Calculated properties

C replacing Si near the interface between nitrided SiO2 and the 4H-SiC(11-20) substrate, 2.3 Å into the 4H-SiC from interface 1 / HISS (remark: one site in one model; the same calculation in HSE06 missed its lab check) / transition level above valence band of 4H-SiC (+1/0): 0.02 eV